First-principles data

DFT (PBE) run on Pd2Na (P63/mmc), -1.2% biaxial strain in the (0001) plane finished: lattice constant a = 5.310 Å, lattice parameter c = 17.71 Å, density = 7.245 g/cm3, ⟨d_NN⟩ = 2.807 Å, min. Pd–1NN distance = 2.632 Å, first-shell Pd bond distance (max.) = 2.715 Å
PET-MAD-S 1.6 (machine-learned potential) run on ScIn4AlN6 (Cm), -1% uniaxial strain along [100] finished: cell volume per atom = 14.4 Å³/atom
DFT-LDA run on Ti2ZrMoSi4 (Pmm2, #25) finished: cell volume per atom = 15.0 Å³/atom
GFN1-xTB (tight binding) run on NbW2MoSe8 (Pmm2, #25), (010) biaxial strain, ε = -1.5% finished: E_strain = 4.353 meV/atom, average of the two in-plane principal stresses (tension taken as positive) = -2.579 GPa
DFT (PBEsol) run on Mg2ZnO3 (P-3m1), +0.75% biaxial strain in the (0001) plane finished: cell volume per atom = 9.6 Å³/atom
HSE06@PBE run on Ruddlesden-Popper Sr2HfO4, (100) biaxial strain, ε = +1.6% finished: calculated bandgap energy = 5.20 eV
DFT (PBEsol) run on Ca2LaRuO6 (R-3, #148) (remark: not the ground state) finished: lowest zone-centre optic mode frequency (negative when imaginary) = 129.1 cm-1
HSE06 hybrid DFT run on magnesium titanate (C2/m, #12), (001) biaxial strain, ε = +3% finished: calculated bandgap energy = 4.52 eV [expt.: unstrained MgTiO3 (geikielite, R-3): band gap 3.7 eV]
DFT (PBE) run on Y2GeSiO7 (Cm, #8) finished: calculated bandgap energy = 4.62 eV
PET-OMat-S (machine-learned potential) run on ordered Hf0.125Zr0.875N (I4/mmm, #139), [100] axis strained uniaxially by +2% finished: E_strain = 6.106 meV/atom, uniaxial tensile stress (negative in compression) = 7.800 GPa
PBE0@PBE run on Ga3AlSb4 (Amm2), -1% uniaxial strain along [010] finished: calculated bandgap energy = 1.63 eV
SevenNet-0 (machine-learned potential) run on TaFe2 (Fd-3m) finished: bulk modulus K = 158 GPa
DFT (PBEsol) run on InAg3 (Fm-3m) finished: density = 10.21 g/cm3, ⟨d_NN⟩ = 2.850 Å, lattice constant a = 6.582 Å, ⟨d⟩ from the Ag site to its 8 NNs = 2.850 Å
DFT (PBEsol) run on CoPtNi4Cu2 (P3m1), at 2.5 GPa finished: change in cell volume = -1.133 %
DFT (PBEsol) run on In4Ga3As7 (R3m, #160) finished: formation energy per atom = -0.22 eV per atom
PET-OMat-S (machine-learned potential) run on CoAl3 (P4/mmm, #123), +2.4% biaxial strain in (001), no Poisson relaxation finished: lowest zone-centre optic mode frequency (negative when imaginary) = 18.13 cm-1
DFT (PBEsol) run on SnSi2 (P3m1, #156) finished: C44 = 38.13 GPa
DFT (PBEsol) run on ordered Sc0.5Ga0.5N (Imma, #74) finished: ΔE vs. R-3m order = 27.21 meV/atom
SCAN run on Bi2TaSbO8 (Pmmm) (remark: doubtful: it includes the strain energy of another functional's geometry) finished: ΔE vs. Immm order = -19.11 meV/atom
MACE-MPA-0 (machine-learned potential) run on cubic antiperovskite Sr3NSb (remark: without LO-TO splitting) finished: highest optical phonon frequency at Γ = 198 cm-1
optB88-vdW run on TaNi3Cu3Ga (Pmmm, #47), pressurized to 12 GPa finished: mean density of states in a window of roughly ±0.2 eV centred on E_F = 0.917 states/eV per atom
MACE-MPA-0 (machine-learned potential) run on MgSc2PbO6 (P-6m2, #187) finished: lowest zone-centre optic mode frequency (negative when imaginary) = -83.35 cm-1
r2SCAN meta-GGA run on calcite-type GaBO3 (R-3c), +2.4% biaxial strain in the (0001) plane, other dimensions held finished: m_e* = 0.51 m0
rev-vdW-DF2 run on As2FeAlO6 (Pmm2) finished: density = 4.685 g/cm3, ⟨d_NN⟩ = 1.878 Å, lattice constant a = 3.521 Å, lattice parameter b = 7.009 Å, lattice parameter c = 4.720 Å, ⟨d⟩ from the As site to its 4 NNs = 2.089 Å